r2SCAN+U predicts that Mg₂FeSbO₆ (R3) (remark: without LO-TO splitting) has a highest zone-center phonon frequency of 711 cm-1. r2SCAN predicts that AgIrAsO6 (P-31c) (remark: without LO-TO splitting) has a highest zone-center phonon frequency of 690 cm-1.